First-principles data

We ran r2SCAN meta-GGA on triclinic gadolinium metaborate in P1̄ and found that its lead of parallel spins over the best other order is -1 meV per magnetic atom.